{"compound": "monoclinic (P21/c) Hf₀.₅Zr₀.₅O₂ where Al occupies 3.12% of the cation sites and H occupies 1.56% of the anion sites", "system": "fully relaxed Zr₁₆Hf₁₅AlO₆₃H supercell, one special quasi-random structure", "method": "r²SCAN", "remark": "not checked against measurements", "energy relative to the polar Pca21 phase [meV per formula unit]": -51.8}
{"compound": "Pbca ZrO₂ with 6.25% La cation-site substitution, 1.56% compensating O-site vacancies and 3.12% uncompensated O-site vacancies", "system": "fully relaxed Zr₃₀La₂O₆₁ supercell, one special quasi-random structure", "method": "GGA-PBEsol", "remark": "not checked against measurements", "energy relative to the polar Pca21 phase [meV per formula unit]": -8.0}